HSE06 hybrid DFT gives hexagonal Zr3Ti3Ga2P (space group P-62m) an atomic volume of 17.7 Å³ per atom.
DD-RSH-CAM gives monoclinic GaAl3Sb4 (space group Cm) a computed minimum vertical band gap of 0.984 eV.
HSE06 hybrid DFT predicts that V2MoO8 (space group Cmm2) (+1% uniaxial strain along [100]) has a computed band gap of 2.18 eV.
r2SCAN meta-GGA gives tetragonal Hf2MnRh (space group P4/mmm) (+1.6% uniaxial strain parallel to [110]) (remark: without LO-TO splitting) a maximum zone-center phonon frequency (no LO-TO splitting) of 246 cm^-1.